First-principles data

C12H12Dy2N2O16 (space group P-1), (101) surface, ending in half a plane of H over O, from the bulk band edges by HSE06 (remark: 4f levels left out) => ionization potential 7.77 eV
Ge3(PO4)F3 (space group R3), (11-20) surface, ending in GeF over O, from the bulk band edges by r2SCAN => ionization potential 7.50 eV
PdAuF$_5$ (space group P$\bar{1}$), (01$\bar{1}$) face, F termination above F and PdAuF, from the bulk band edges by r2SCAN => ionization potential 7.43 eV
layered perovskite Ca$_2$Nb$_2$O$_7$ (space group P2$_1$), (001) face, CaO termination above O, from the bulk band edges by HSE06 => ionization potential 7.33 eV
VGaMgO4(001) slab (space group Imma), Ga termination above V2O4, from the bulk band edges by HSE06 => ionization potential 5.64 eV
hexagonal Dy$_2$O$_3$, (10$\bar{1}$1) face, half a layer of O termination above Dy, from the bulk band edges by r2SCAN (remark: 4f levels left out) => ionization potential 6.23 eV
LaY$_7$O$_{12}$ (space group C2/c), (011) face, 3 O termination above 6 O, from the bulk band edges by HSE06 => ionization potential 6.66 eV
Li2EuGeS4 (space group I-42m), (110) surface, ending in half a plane of Li over S, from the bulk band edges by HSE06 => ionization potential 4.87 eV
NaLaNiWO$_6$ (space group P2$_1$/m), (100) face, 2 O termination above O and Na, from the bulk band edges by HSE06 => ionization potential 7.07 eV
anorpiment (As2S3) (space group P-1), (001) surface, ending in S over As, S, As, S and S, from the bulk band edges by r²SCAN+rVV10 => ionization potential 5.70 eV
Li$_6$Nb$_2$O$_7$ (space group P$\bar{1}$), (1$\bar{2}$0) face, Li termination above Li$_4$Nb$_2$O$_7$, from the bulk band edges by r2SCAN => ionization potential 2.48 eV
glaserite-type K$_3$HoV$_2$O$_8$, (0001) face, half a layer of K termination above O, from the bulk band edges by HSE06 (remark: 4f levels left out) => ionization potential 7.14 eV